Calculated properties

crystal & case & functional & remark & result \\
\hline
thermal ALD of Ni on Ni(111) from Ni(iPr-dad)2, then H2 & doses: 10 Pa for 2 s then 100 Pa for 10 s, with 5 s purges, iPr-dad: 1,4-diisopropyl-1,4-diazabutadiene & a mean-field microkinetic model on r2SCAN+rVV10//rev-vdW-DF2 (worse than guessing on published processes) & this model missed its lab check; the model has no sink for the precursor's carbon, so any that stays limits growth; self-limited growth & net Ni gain per ALD cycle at a substrate temperature of 300 °C 1.3 atoms/nm²; net Ni gain per ALD cycle at a substrate temperature of 400 °C 1.2 atoms/nm² \\
thermal ALD of NiSi on Ni/Si-terminated NiSi(010) (axes b < a < c) from Ni(CO)4, then SiHCl3, then H2 & doses: 10 Pa for 2 s then 100 Pa for 10 s then 100 Pa for 10 s, with 5 s purges & a mean-field microkinetic model on RPBE//rev-vdW-DF2 (worse than guessing on published processes) & this model missed its lab check; growth from the precursor alone may be false; the model has no sink for the precursor's carbon, so any that stays limits growth; saturation is unsure, as dense layers rebuild the surface; unlimited, CVD-like growth from an endless supply of gas, off the film's composition & net Ni gain per ALD cycle at a substrate temperature of 300 °C 0.16 atoms/nm²; net Si gain per ALD cycle at a substrate temperature of 300 °C 0.081 atoms/nm²; net Ni gain per ALD cycle at a substrate temperature of 400 °C 0.22 atoms/nm²; net Si gain per ALD cycle at a substrate temperature of 400 °C 0.11 atoms/nm² \\